Calculated properties

Hf₂SnSiO₈ (space group Pm, no. 6) by PBE (remark: doubtful: it includes the strain energy of another functional's geometry) -> formation energy from the elements -2.74 eV/atom
NaCl-type ScS by r2SCAN -> formation energy from the elements -2.11 eV/atom; vs expt.: formation enthalpy -413 kJ/mol (NaCl type, 298 K)
Al₂TeSe, freestanding sheet by LAK (remark: doubtful: it includes the strain energy of another functional's geometry) -> formation energy from the elements -0.56 eV/atom
PdRu (space group C2/m, no. 12) by PBEsol -> formation energy from the elements 0.22 eV/atom
Mn₂V₂O₇ (space group C2/m, no. 12) by r2SCAN+rVV10 (remark: doubtful: it includes the strain energy of another functional's geometry) -> formation energy from the elements -2.45 eV/atom
Ti₂HfCN₂ (space group I4/mmm, no. 139) by PBEsol (remark: doubtful: it includes the strain energy of another functional's geometry) -> formation energy from the elements -1.73 eV/atom
PdSeO₃ (space group P2₁/m, no. 11), freestanding sheet, 1 layer by SevenNet-0 (machine-learned potential) (remark: doubtful: it includes the strain energy of another functional's geometry) -> formation energy from the elements -0.62 eV/atom
PtGe₂ (space group Pnnm, no. 58) by PBEsol -> formation energy from the elements -0.38 eV/atom
CdZnO₂ (space group P3m1, no. 156) by PBEsol -> formation energy from the elements -1.19 eV/atom
Sn₄S₃Se₃Te₂ (space group Pm, no. 6) by r2SCAN (remark: doubtful: it includes the strain energy of another functional's geometry) -> formation energy from the elements -0.34 eV/atom
IrO₂ (space group Pa-3, no. 205) by r2SCAN -> formation energy from the elements -0.86 eV/atom; vs expt.: IrO2 (P42/mnm): formation enthalpy -241.5 kJ/mol, or -0.8343 eV/atom (298 K)
Ta₃Nb₂C₅ (space group R-3m, no. 166) by PBE (remark: doubtful: it includes the strain energy of another functional's geometry) -> formation energy from the elements -0.67 eV/atom